* amorphous oxide with a metal composition of In:Ga:Zn = 1:3:6, Ga atom (bonded to 4 O at 1.83 to 1.86 Å), defect-free, quenched sample 4: HSE06 on r2SCAN geometries (remark: such values missed their lab check; a learned potential made the glass) quadrupole coupling C_Q of ⁷¹Ga 18.5 MHz